We ran PET-OMat-S (machine-learned potential) on Pd<sub>3</sub>Al (space group Fm-3m) and found that its volume is 15.0 Å³ per atom.
We ran TM on NbSn<sub>2</sub>Se<sub>2</sub>S<sub>4</sub> (space group C2/m) ((001) plane strained biaxially by -0.75%) and found that its calculated band gap is 0.00 eV.
When Na<sub>3</sub>TeF (space group Pm-3m) is calculated with revTPSS, the electron effective mass is 0.24 electron masses.
When Nb7Cr (space group I4/mmm) is calculated with DFT-LDA, the density of states within about 0.2 eV of the Fermi level is 1.269 states/eV per atom.
When CsCl-type MgLa is calculated with optB88-vdW, the formation energy is -0.10 eV per atom. When it is measured, the formation enthalpy is -0.126 eV/atom (β-brass type, 292 K).
We ran HSE on RbKP6 (space group I422) and found that its lattice constant a is 7.785 Å, its lattice constant c is 8.900 Å, its density is 1.911 g/cm³ and its mean distance to the nearest neighbour is 2.360 Å.
When BaAl4S7 (space group C2/c) is calculated with HSE12s, the calculated band gap is 3.90 eV.
We ran SOGGA11 on Au<sub>8</sub>Zn<sub>2</sub>Ga (space group C2/m) and found that its volume is 16.9 Å³ per atom.
We ran BLYP on PbCd3S2Se2 (space group R3m) and found that its electron effective mass is 0.22 electron masses.
When CsSrH<sub>3</sub> (space group Pm-3m) is calculated with r²SCAN, the formation energy is -0.48 eV per atom.
We ran GGA-PBEsol on Cu<sub>3</sub>Fe<sub>7</sub>Ni<sub>2</sub>Pd<sub>2</sub> (space group P4mm) and found that its density is 9.210 g/cm³, its mean distance to the nearest neighbour is 2.510 Å, its lattice constant a is 2.556 Å, its lattice constant c is 25.16 Å and its mean distance from the Cu site to its 12 nearest neighbours is 2.541 Å.
We ran GGA-PBEsol on Ca<sub>2</sub>BiI (space group P3m1) and found that its bulk modulus is 26 GPa.
When Mn<sub>2</sub>Co<sub>4</sub>GeSb (space group P4/mmm) is calculated with PET-OMat-S (machine-learned potential), the bulk modulus is 173 GPa.
We ran r²SCAN on Y<sub>3</sub>ScO<sub>6</sub> (space group R3) (+1.6% [0001] uniaxial strain, lateral dimensions fixed) and found that its energy relative to the unstrained cell is 2.111 meV/atom and its uniaxial stress, positive in tension is 3.057 GPa.
We ran rev-vdW-DF2 on Hf<sub>2</sub>SnS<sub>4</sub>Se<sub>2</sub> (space group P3m1) (at 2 gigapascals) and found that its electron effective mass is 0.45 electron masses.
When C<sub>7</sub>H<sub>5</sub>Br<sub>2</sub>NO<sub>2</sub> (space group P-1) (+3% uniaxial deformation along [001]) is calculated with DFT-LDA, the calculated band gap is 2.65 eV.
When RuNi5 (space group Amm2) is calculated with HSE, the magnetic moment is 1.02 μB per atom.
When Ti<sub>2</sub>AlC MAX phase (-3% uniaxial deformation along [1-100]) is calculated with PBEsol+DMFT, the largest lasting moment of a d shell in the paramagnet is 0.076 μB, the largest instantaneous moment of a d shell is 1.553 μB and the mass enhancement of the quasiparticles is 1.101.
We ran r2SCAN-L on Ti<sub>2</sub>PtSe<sub>6</sub> (space group C2/m) and found that its calculated band gap is 0.00 eV.
We ran HSE on Rh<sub>4</sub>NiCu<sub>5</sub> (space group P3m1) ((0001) plane strained biaxially by +0.5%) and found that its calculated band gap is 0.00 eV.
When ordered Ga<sub>0.75</sub>Al<sub>0.125</sub>In<sub>0.125</sub>As<sub>0.875</sub>Sb<sub>0.125</sub> (space group Cm) (-1% uniaxial deformation along [001]) is calculated with GFN1-xTB (tight binding), the energy relative to the unstrained cell is 0.583 meV/atom and the uniaxial stress, positive in tension is -0.753 GPa.
We ran r²SCAN on NbO<sub>2</sub> (space group I4<sub>1</sub>/amd) and found that its transverse speed of sound in a polycrystal is 4.157 km/s and its elastic Debye temperature is 605.6 K. In the lab, NbO2 (low-temperature phase (distorted rutile), I41/a) shows a Debye temperature of 596 K (from elastic constants). In the lab, NbO2 (tetragonal, I41/a) shows a transverse speed of sound of 4.041 km/s (296 K, Hill average from single-crystal constants, ultrasonic pulse).
We ran r²SCAN on RhAuCu<sub>4</sub> (space group Pmmm) ((001) plane strained biaxially by +3%) and found that its longest distance from Au to its first shell of neighbours is 2.846 Å and its strain normal to the (001) plane is -3.815 %.
We ran GGA-PBEsol on ordered Sr<sub>2</sub>Zn<sub>0.5</sub>Cd<sub>0.5</sub>Pb<sub>2</sub>OS<sub>6</sub> (space group P-4) and found that its electron effective mass is 0.15 electron masses.